With HSE06, we obtain for Cl1 Cs1 Ge1 O6 [P312] (+1.6% [112̄0] uniaxial strain, lateral dimensions fixed) a nearest-neighbor distance averaged over all atoms of 1.842 angstrom, a minimum first-shell coordination distance d_min of Cs of 3.021 angstrom and a d_max from Cs to its first coordination shell of 3.041 angstrom.
With r²SCAN+D3(BJ), we obtain for In3 Te4 [R3̄m] (+4.5% shear deformation between [112̄0] and [0001]) a nearest-neighbor distance averaged over all atoms of 2.919 angstrom, a minimum first-shell coordination distance d_min of Te of 2.854 angstrom and a d_max from Te to its first coordination shell of 3.256 angstrom.
Calculations on Mg3Cd2ZnTe6 [P-4m2] (+1.5% uniaxial strain along [001], other dimensions held) with HSE06 yield a nearest-neighbor distance averaged over all atoms of 2.788 angstrom, a minimum first-shell coordination distance d_min of Zn of 2.715 angstrom and a d_max from Zn to its first coordination shell of 2.715 angstrom.
Calculations on 1T'-tantalum ditelluride [C2/m] (ε_biax = +3% in the (100) plane, all other strains zero) with r²SCAN+D3(BJ) yield a nearest-neighbor distance averaged over all atoms of 2.751 angstrom, a minimum first-shell coordination distance d_min of Ta of 2.676 angstrom and a d_max from Ta to its first coordination shell of 2.942 angstrom.
With r2SCAN, we obtain for Cu2 Ge1 Hg1 Se3 Te1 [Cm] (+3.6% [010] uniaxial strain, lateral dimensions fixed) a nearest-neighbor distance averaged over all atoms of 2.495 angstrom, a minimum first-shell coordination distance d_min of Cu of 2.443 angstrom and a d_max from Cu to its first coordination shell of 2.596 angstrom.
With rev-vdW-DF2, we obtain for Ca1 F1 Sb1 Te2 [P4/nmm] (with the lattice vectors of CaSbSe₂F) a nearest-neighbor distance averaged over all atoms of 2.589 angstrom and a mean first-shell distance at the Te site of 2.821 angstrom.
With r2SCAN, we obtain for TiNb2AlC2 [P63/mmc] (on the lattice of TiMo2AlC2) a nearest-neighbor distance averaged over all atoms of 2.236 angstrom and a ⟨d⟩ from the Nb site to its 3 NNs of 2.123 angstrom.
With PBEsol, we obtain for Fe3 Pt2 [P3̄m1] (with the lattice vectors of Fe₃Ni₂) a nearest-neighbor distance averaged over all atoms of 2.287 angstrom and a ⟨d⟩ from the Pt site to its 11 NNs of 2.474 angstrom.
With PBEsol, we obtain for Co2 Si2 U1 [Fmmm] (ε_biax = +3% in the (001) plane, all other strains zero) a nearest-neighbor distance averaged over all atoms of 2.440 angstrom, a minimum first-shell coordination distance d_min of Si of 2.289 angstrom and a d_max from Si to its first coordination shell of 2.419 angstrom.
Calculations on antimony tetroxide [I4₁/amd] (with the lattice vectors of BiO₂) with r2SCAN yield a nearest-neighbor distance averaged over all atoms of 2.232 angstrom and a ⟨d⟩ from the Sb site to its 6 NNs of 2.233 angstrom.
Calculations on a nanosheet of Pb2 Se1 Te1 with PBEsol yield a nearest-neighbor distance averaged over all atoms of 2.895 angstrom, a distance between the outermost atomic planes of 3.117 angstrom, a lattice parameter along the a axis of 4.450 angstrom, a cell length b of 4.469 angstrom and a mean first-shell distance at the Pb site of 2.973 angstrom.
Calculations on Ga8 S3 Se4 Te1 [P3m1] (ε_biax = -2.4% in the (0001) plane, all other strains zero) with HSE06+D3 yield a nearest-neighbor distance averaged over all atoms of 2.403 angstrom, a minimum first-shell coordination distance d_min of Te of 2.557 angstrom and a d_max from Te to its first coordination shell of 2.557 angstrom.
With r2SCAN, we obtain for Ag2 As1 Cu1 Te4 [I4̄] (with the lattice vectors of Ag₂CuPTe₄) a nearest-neighbor distance averaged over all atoms of 2.587 angstrom and a ⟨d⟩ from the As site to its 4 NNs of 2.633 angstrom.
With PBEsol, we obtain for Co8 Ti1 [I4/mmm] (-2.4% [001] uniaxial strain, lateral dimensions fixed) a nearest-neighbor distance averaged over all atoms of 2.385 angstrom, a minimum first-shell coordination distance d_min of Ti of 2.494 angstrom and a d_max from Ti to its first coordination shell of 2.522 angstrom.
With HSE06, we obtain for Ba2 O3 Zn1 [Immm] (+2% [100] uniaxial strain, lateral dimensions fixed) a nearest-neighbor distance averaged over all atoms of 2.244 angstrom, a minimum first-shell coordination distance d_min of Ba of 2.691 angstrom and a d_max from Ba to its first coordination shell of 2.857 angstrom.
Calculations on TiMoPt4Ag2 [P-4m2] (on the lattice of TiMoCo4Ag2) with r2SCAN yield a nearest-neighbor distance averaged over all atoms of 2.563 angstrom and a ⟨d⟩ from the Pt site to its 12 NNs of 2.639 angstrom.
With PBEsol, we obtain for VAu3 [Pm-3m] (spins tetrahedral) a nearest-neighbor distance averaged over all atoms of 2.863 angstrom.
With r2SCAN, we obtain for MgFe2O3 [Immm] (on the lattice of MgCu2O3) a nearest-neighbor distance averaged over all atoms of 2.015 angstrom and a ⟨d⟩ from the Fe site to its 4 NNs of 2.135 angstrom.
With PBEsol, we obtain for Ag3 Co1 Cu2 [C2/m] (120-degree spiral spin configuration) a nearest-neighbor distance averaged over all atoms of 2.568 angstrom.
With r2SCAN, we obtain for Nb1 O4 Zr1 [R3̄m] (remark: doubtful) a nearest-neighbor distance averaged over all atoms of 2.161 angstrom and a c-axis lattice parameter of 17.40 angstrom.
With HSE06, we obtain for Rb4 Se1 Te3 [Pm] (ε_biax = +3% in the (001) plane, all other strains zero) a nearest-neighbor distance averaged over all atoms of 3.174 angstrom, a minimum first-shell coordination distance d_min of Rb of 3.498 angstrom and a d_max from Rb to its first coordination shell of 4.521 angstrom.
Calculations on Co2 V3 [C2/c] (with the lattice vectors of Mn₃Co₂) with r2SCAN yield a nearest-neighbor distance averaged over all atoms of 2.315 angstrom and a ⟨d⟩ from the V site to its 12 NNs of 2.447 angstrom.
With PBEsol, we obtain for Co4 Ta2 W3 [P3̄m1] (with the lattice vectors of Ta₂W₃Mo₄) a nearest-neighbor distance averaged over all atoms of 2.665 angstrom and a ⟨d⟩ from the Co site to its 8 NNs of 2.756 angstrom.
With PBEsol, we obtain for Ba1 Fe2 O6 Sr1 [P4/mmm] (120-degree spiral spin configuration) a nearest-neighbor distance averaged over all atoms of 2.072 angstrom.